r²SCAN predicts that SnY$_7$LiSi$_7$ (Pmmn) has a density of 4.47 g/cm³, an energy above competing phases of 22 meV/atom, a cohesive energy of 4.96 eV/atom and a states at Fermi level of 0.45 per eV per atom.
r²SCAN predicts that CoTeS (Pca2$_1$) has a density of 6.80 g/cm³, an energy above competing phases of 112 meV/atom, a cohesive energy of 3.56 eV/atom and a states at Fermi level of 0.27 per eV per atom.
r²SCAN+rVV10 gives Ga$_3$InSb$_4$ (P$\bar{4}$3m) a density of 5.61 g/cm³, an energy above competing phases of 12 meV/atom and a cohesive energy of 3.04 eV/atom.
r²SCAN gives Ta$_2$O$_5$ (C2/m) a density of 7.59 g/cm³, an energy above competing phases of 14 meV/atom and a cohesive energy of 7.38 eV/atom. As measured, Ta2O5 (phase not stated) has a density of 8.2 g/cm³ (given as specific gravity). As measured, Ta2O5 (rhombic) has a cohesive energy of 7.1745 eV per atom (0 K).
r²SCAN gives HoOI (P4/nmm) a density of 7.04 g/cm³ and an energy above competing phases of -126 meV/atom.
r²SCAN+rVV10 gives Zr$_3$Y$_5$N$_8$ (R$\bar{3}$m) a density of 6.43 g/cm³, an energy above competing phases of 4 meV/atom, a cohesive energy of 6.93 eV/atom and a states at Fermi level of 0.21 per eV per atom.
r²SCAN predicts that Pd$_7$CuS$_8$ (Pm) has a density of 6.39 g/cm³, an energy above competing phases of 18 meV/atom, a cohesive energy of 3.94 eV/atom and a states at Fermi level of 0.11 per eV per atom.
r²SCAN+rVV10 predicts that InZnMgCuTe$_4$ (I$\bar{4}$) has a density of 5.34 g/cm³, an energy above competing phases of 18 meV/atom and a cohesive energy of 3.08 eV/atom.